First-principles data

When monoclinic fergusonite LuNbO₄ is calculated with r2SCAN meta-GGA, the bulk modulus K is 162 GPa.
We ran r2SCAN meta-GGA on ThFe₄Ni₈ (space group I4/mmm, no. 139) and found that its bulk modulus K is 176 GPa.
When K₅BaNb₆O₁₈ (space group Immm, no. 71) is calculated with r2SCAN meta-GGA, the bulk modulus K is 194 GPa.
When Sc3Ni5Cu7Cd3 (space group P63mc) is calculated with r2SCAN+rVV10, the bulk modulus K is 143 GPa.
When Sn₂(PO₄)Cl (space group P1̄, no. 2) is calculated with r2SCAN+rVV10, the bulk modulus K is 20 GPa.
When Cu10In4Ga5AlS20 (space group I-4) is calculated with r2SCAN meta-GGA, the bulk modulus K is 80 GPa.
When MnFeRu₂ (space group Pmm2, no. 25) is calculated with r2SCAN meta-GGA, the bulk modulus K is 203 GPa.
When L10 MnIr is calculated with r2SCAN meta-GGA, the bulk modulus K is 225 GPa.
When KNaRu2O6 (space group P4/mmm) is calculated with r2SCAN meta-GGA, the bulk modulus K is 192 GPa.
We ran r2SCAN+U on Mn₃PdF₈ (space group Cmmm, no. 65) and found that its bulk modulus K is 98 GPa.
When HfMnAs (space group Pnma) is calculated with r2SCAN meta-GGA, the bulk modulus K is 133 GPa.
We ran r2SCAN+U on K2BaFe6O11 (space group P4bm) and found that its bulk modulus K is 64 GPa.
We ran r2SCAN meta-GGA on Na₂NbSbO₆ (space group R3, no. 146) and found that its bulk modulus K is 84 GPa.
We ran r2SCAN meta-GGA on ThCr2Si2-type LaNi₂As₂ and found that its bulk modulus K is 92 GPa.
When WFe₂Be (space group Fm3̄m, no. 225) is calculated with r2SCAN meta-GGA, the bulk modulus K is 162 GPa.
We ran r2SCAN meta-GGA on Nb₅MoSb₂ (space group P4₂/mcm, no. 132) and found that its bulk modulus K is 190 GPa.
When Fe₂Ti₃N₃ (space group I4/mmm, no. 139) is calculated with r2SCAN meta-GGA, the bulk modulus K is 242 GPa.
When YMn2CmO3Se2 (space group C222) is calculated with r2SCAN meta-GGA, the bulk modulus K is 79 GPa.
When KZnSb (space group P63/mmc) is calculated with r2SCAN+rVV10, the bulk modulus K is 30 GPa.
We ran r2SCAN meta-GGA on LaBiO₄ (space group P2₁/c, no. 14) and found that its bulk modulus K is 136 GPa.
When SrPbSn (space group P2/m) is calculated with r2SCAN+rVV10, the bulk modulus K is 38 GPa.
When Tm₂S₃ (space group C2/m, no. 12) is calculated with r2SCAN meta-GGA, the bulk modulus K is 68 GPa.
We ran r2SCAN meta-GGA on SrCd₂Te₂O₇ (space group C2, no. 5) and found that its bulk modulus K is 61 GPa.
When ordered Ba₀.₅Sr₀.₅PbSn (space group P2/m, no. 10) is calculated with r2SCAN meta-GGA, the bulk modulus K is 35 GPa.